Within DFT-PBEsol, Sb1 Sc2 Se1 in P4/mmm is found to have an elastic Debye temperature θD of 339.3 K.
Within DFT-PBEsol, B1 P1 Si2 in I-42d is found to have an elastic Debye temperature θD of 795.8 K.
Within AM05, MnRuNiAl in F-43m is found to have an elastic Debye temperature θD of 502.0 K.
Cd2 In1 Li1 S4 in I-42m was studied in DFT-PBEsol, where its elastic Debye temperature θD equals 233.0 K.
VTaP2 in Pmc21 was studied in DFT-PBEsol, where its elastic Debye temperature θD equals 511.8 K.
Ca1 F10 Hg1 In2 in P-1 was studied in DFT-PBEsol, where its elastic Debye temperature θD equals 224.1 K.
Fr2 Ga2 O1 Sb2 in C2/m was studied in DFT-PBEsol, where its elastic Debye temperature θD equals 163.5 K.
Mg1 O1 Sr1 Te1 in P6_3mc was studied in DFT-PBEsol, where its elastic Debye temperature θD equals 269.6 K.